DFT results

| crystal | symmetry | system | functional | remark | magnetic moment [Bohr magnetons per atom] |
|---|---|---|---|---|---|
| Sr₂MnWO₆ | P2₁/c, no. 14 | +2.4% biaxial strain parallel to (100), zero out-of-plane strain | r2SCAN+rVV10 | not the ground state | 0.5 |
| CoCu₃ | Cmmm, no. 65 | with the lattice vectors of CoPt₃ | PBEsol | - | 0.4 |
| MnIrCoAl | F4̄3m, no. 216 | - | GAM | - | 1.2 |
| CoAgCu6 | P2/m | - | r2SCAN | - | 0.2 |
| LaNi₂S₄ | I4₁/a, no. 88 | magnetic ordering: ferromagnetic | TASK | - | 0.1 |
| FeNi₂B | Pnma, no. 62 | - | SOGGA | - | 0.7 |
| B19 TiAu | Pmma, no. 51 | at p = 7.5 GPa | OFR2 | doubtful | 0.5 |
| VPt₂Se₆ | P3̄m1, no. 164 | - | LDA | - | 0.1 |